Computed values

Within PET-MAD-S 1.6 (machine-learned potential), Ga$_{4}$N$_{3}$As in P3m1 (uniaxial strain ∥ [1$\bar{1}$00]: +3%) is found to have a volume of 13.9 Å³/atom.
Within PBE, IrCoNiSi6 in I4mm (-3% biaxial strain in the (001) plane) is found to have a volume of 13.7 Å³/atom.